First-principles data

AgPH₂Se₄ [P1, #1]; r2SCAN meta-GGA; mean Bader effective charge QB of Ag 0.34 e; mean Bader effective charge QB of P 0.51 e; mean Bader effective charge QB of H -0.03 e; mean Bader effective charge QB of Se -0.20 e
stannite Cu₂ZnGeTe₄; r2SCAN+rVV10; mean Bader effective charge QB of Cu 0.19 e; mean Bader effective charge QB of Zn 0.56 e; mean Bader effective charge QB of Ge 0.43 e; mean Bader effective charge QB of Te -0.34 e